First-principles data

monoclinic HfO2 in P21/c, Li on Hf's site, net spin 3 μB at charge +2 and 2 μB at charge +1 | DFT-HSE06 (remark: the same atoms are lower as another defect; the spin is unsure; such energies were too low in their lab check) | vertical optical emission energy, conduction band to defect, charge +2 before capture: 4.21 eV